Simulation summary

According to GGA-PBE, ordered In1.5Ga0.5O3 in R3 (remark: doubtful) has a hole mass (harmonic mean over directions) of 1.688 m_e.